formula & symmetry & theory & shear modulus (Hill average) [GPa] & Young's modulus (Hill average) [GPa] & Poisson's ratio (Hill average) & longitudinal speed of sound in a polycrystal [km/s] & transverse speed of sound in a polycrystal [km/s] & elastic Debye temperature [K] \\
\hline
TiVGe4 & F222 & PET-OMAD-S (machine-learned potential) & 92.17 & 222.8 & 0.209 & 5.876 & 3.565 & 477.1 \\